First-principles data

Formula, Space group, Case, Functional, Remark, Result
monoclinic HfO2, P21/c, "vanadium (V, which isn't a vacancy) on Hf's site, charge -1, spin 1, about C1 symmetry, nucleus: V with 7 O at 2.02 to 2.30 Å, part of the defect and with the most spin", r2SCAN on HSE06 geometries, -, net spin on the atom (in its Voronoi cell) 1.874 electrons
4H-SiC, -, "Ti_Si–O_i complex, 4H polytype, charge -1, spin 1/2, on the quasi-cubic site of Si, about Cs symmetry, nucleus: Ti with 1 O at 1.95 Å and 4 C at 2.03 to 2.08 Å, part of the defect and with the most spin", hybrid DFT (HSE06), this charge is never the stable one; sensitive to the k-mesh, net spin on the atom (in its Voronoi cell) 0.473 electrons; net s spin on the atom (in its PAW sphere) 0.006 electrons; net p spin on the atom (in its PAW sphere) 0.021 electrons; net d spin on the atom (in its PAW sphere) 0.375 electrons
diamond cubic Si, Fd-3m, "Au on Si's site next to interstitial vanadium (V, which isn't a vacancy), charge +2, spin 1, about C2v symmetry, nucleus: Si with 4 Si at 2.34 to 2.35 Å, 4.8 Å from the atom with the most spin, mean of 2 alike", hybrid DFT (HSE06), -, net spin on the atom (in its Voronoi cell) 0.018 electrons; net s spin on the atom (in its PAW sphere) 0.003 electrons; net p spin on the atom (in its PAW sphere) 0.006 electrons; net d spin on the atom (in its PAW sphere) 0.001 electrons
baddeleyite (ZrO2), -, "Fe_Zr, charge -2, spin 2, about C1 symmetry, nucleus: Fe with 6 O at 2.09 to 2.34 Å, part of the defect and with the most spin", PBEsol on HSE06 geometries, -, net spin on the atom (in its Voronoi cell) 3.619 electrons